Computed values

[DFT-PBEsol] HfTiV2O8 [Pm]: density of states within about 0.4 eV of the Fermi level = 0.225 states/eV per atom, spin polarisation near the Fermi level = 74.14 %, largest spin moment on one atom = 1.009 μB